Formula  Method  Result
Ge/Al0.3125In0.6875P heterostructure, coherently strained to (110)-oriented Ge  HSE06 with spin–orbit coupling  band offset VBM(Ge) − VBM(In0.6875Al0.3125P) 1.064 eV; computed band gap of Ge 0.716 eV; computed band gap of Al0.3125In0.6875P 2.003 eV
PbGe0.5Zr0.5O3/PbTi0.75Hf0.25O3 heterostructure, coherently strained to (001)-oriented SrTiO3  a dielectric-dependent hybrid with spin–orbit coupling  band offset VBM(PbZr0.5Ge0.5O3) − VBM(PbHf0.25Ti0.75O3) -0.209 eV; computed band gap of PbGe0.5Zr0.5O3 3.168 eV; computed band gap of PbTi0.75Hf0.25O3 2.447 eV
MgS0.8125Se0.1875/Ge on Ge(110)  HSE06 with spin–orbit coupling  band offset VBM(MgS0.8125Se0.1875) − VBM(Ge) -2.956 eV; computed band gap of MgS0.8125Se0.1875 4.116 eV; computed band gap of Ge 0.716 eV
LaSc0.75Al0.25O3/AgTaO3 heterostructure, coherently strained to (001)-oriented AgTaO3  a dielectric-dependent hybrid with spin–orbit coupling  band offset VBM(LaAl0.25Sc0.75O3) − VBM(AgTaO3) -0.556 eV; computed band gap of LaSc0.75Al0.25O3 6.292 eV; computed band gap of AgTaO3 3.324 eV
SrSnO3/KTaO3 heterostructure, coherently strained to (001)-oriented SrSnO3  a dielectric-dependent hybrid with spin–orbit coupling  band offset VBM(SrSnO3) − VBM(KTaO3) -0.499 eV; computed band gap of SrSnO3 4.281 eV; computed band gap of KTaO3 3.658 eV
SrSnO3/CaHf0.25Zr0.75O3 heterostructure, coherently strained to (001)-oriented PbHf0.5Ti0.5O3  a dielectric-dependent hybrid with spin–orbit coupling  band offset VBM(SrSnO3) − VBM(CaZr0.75Hf0.25O3) -0.222 eV; computed band gap of SrSnO3 4.383 eV; computed band gap of CaHf0.25Zr0.75O3 6.223 eV
KTaO3/BiSc0.75Ga0.25O3 heterostructure, coherently strained to (001)-oriented SrTiO3  a dielectric-dependent hybrid with spin–orbit coupling  band offset VBM(KTaO3) − VBM(BiGa0.25Sc0.75O3) -1.142 eV; computed band gap of KTaO3 3.854 eV; computed band gap of BiSc0.75Ga0.25O3 3.510 eV
Ga0.5In0.5P/Ge heterostructure, coherently strained to (110)-oriented GaAs  HSE06 with spin–orbit coupling  band offset VBM(In0.5Ga0.5P) − VBM(Ge) -1.000 eV; computed band gap of Ga0.5In0.5P 1.945 eV; computed band gap of Ge 0.711 eV
Pb0.5Sr0.5SnO3/BaTi0.5Zr0.5O3 heterostructure, coherently strained to (001)-oriented BaTi0.5Zr0.5O3  a dielectric-dependent hybrid with spin–orbit coupling  band offset VBM(Sr0.5Pb0.5SnO3) − VBM(BaZr0.5Ti0.5O3) 0.335 eV; computed band gap of Pb0.5Sr0.5SnO3 3.196 eV; computed band gap of BaTi0.5Zr0.5O3 4.082 eV
In0.0625Al0.5625Ga0.375Sb/CdTe0.25S0.75 heterostructure, coherently strained to (110)-oriented Zn0.9375Mg0.0625Te  HSE06 with spin–orbit coupling  band offset VBM(In0.0625Al0.5625Ga0.375Sb) − VBM(CdS0.75Te0.25) 1.300 eV; computed band gap of In0.0625Al0.5625Ga0.375Sb 1.158 eV; computed band gap of CdTe0.25S0.75 1.351 eV
InP/Cd0.8125Zn0.1875S heterostructure, coherently strained to (110)-oriented InP  HSE06 with spin–orbit coupling  band offset VBM(InP) − VBM(Zn0.1875Cd0.8125S) 0.875 eV; computed band gap of InP 1.384 eV; computed band gap of Cd0.8125Zn0.1875S 2.089 eV
KTaO3/SrTi0.5Zr0.5O3 heterostructure, coherently strained to (001)-oriented KTaO3  a dielectric-dependent hybrid with spin–orbit coupling  band offset VBM(KTaO3) − VBM(SrZr0.5Ti0.5O3) 0.016 eV; computed band gap of KTaO3 3.775 eV; computed band gap of SrTi0.5Zr0.5O3 4.554 eV
Cd0.5Mg0.5Se/GaSb on GaSb(110)  HSE06 with spin–orbit coupling  band offset VBM(Cd0.5Mg0.5Se) − VBM(GaSb) -1.955 eV; computed band gap of Cd0.5Mg0.5Se 2.240 eV; computed band gap of GaSb 0.593 eV
Hg0.5Zn0.5S/Al0.25Ga0.75As on Ge(110)  HSE06 with spin–orbit coupling  band offset VBM(Hg0.5Zn0.5S) − VBM(Al0.25Ga0.75As) -0.906 eV; computed band gap of Hg0.5Zn0.5S 1.575 eV; computed band gap of Al0.25Ga0.75As 1.625 eV
KNbO3/Ba0.5Sr0.5Zr0.25Ti0.75O3 heterostructure, coherently strained to (001)-oriented K0.5Ag0.5NbO3  a dielectric-dependent hybrid with spin–orbit coupling  band offset VBM(KNbO3) − VBM(Ba0.5Sr0.5Zr0.25Ti0.75O3) -0.082 eV; computed band gap of KNbO3 2.931 eV; computed band gap of Ba0.5Sr0.5Zr0.25Ti0.75O3 3.548 eV
KNb0.75Sb0.25O3/Ba0.5Pb0.5SnO3 on KNb0.75Sb0.25O3(001)  a dielectric-dependent hybrid with spin–orbit coupling  band offset VBM(KNb0.75Sb0.25O3) − VBM(Ba0.5Pb0.5SnO3) -0.247 eV; computed band gap of KNb0.75Sb0.25O3 3.199 eV; computed band gap of Ba0.5Pb0.5SnO3 3.160 eV